BEEF-vdW on rescaled rev-vdW-DF2 geometries run on Pt in place of one Mo atom 0.7 Å below the stepped Mo(321) surface (remark: the same calculation in rev-vdW-DF2 missed its lab check on pure metals) finished: E_f(Pt_Mo) with respect to solid Pt and Mo = -0.70 eV, segregation energy ΔE_seg referenced to a like site 4.0 Å beneath the surface (negative values favour this site) = -1.04 eV